## ordered MoS1.5Se0.5 [P3m1, #156]
LDA results
computed minimum direct band gap: 1.410 eV

## GeSi2O6 [C2, #5]
GW (G₀W₀@PBE) results
computed minimum direct band gap: 7.789 eV

## MnCoNi2 intermetallic [Pmmm, #47], uniaxial [001] strain of -1%
PBEsol results
mean atomic volume: 10.6 A^3/atom

## Hf3ZrCN3 [R3m, #160]
PET-OMat-S (machine-learned potential) results
ΔHf: -1.63 eV atom⁻¹